{"formula": "Y3Ir2AgIn3", "sg": "P31m", "case": "Pd(Ir) center, 1 in every 6 substituted", "xc": "r²SCAN", "ΔE_sub [eV]": -0.5}